DFT results

formula; case; functional; remark; infrared intensity (per cell, summed over both in-plane directions) [km/mol]
α-cristobalite SiO2(101) with 4.9 single silanols per nm²; band of the antisymmetric Hf-Cl stretch of Cl bonded to Hf (one mode per cell) at the reacting site after the step Ga-O-H* + HfCl4 → Ga-O-HfCl3* + HCl (earlier: GaMe3 binds at O-H and loses Me as CH4, then H2O replaces the grafted group's Me with OH, releasing CH4 (twice)), 1.6 nm² cell; DFT-PBEsol; "not checked against measurements; another conformer than in r2SCAN+rVV10; the product may have lower forms; less sure, as it couples to atoms that were held; rough, from few k-points"; 67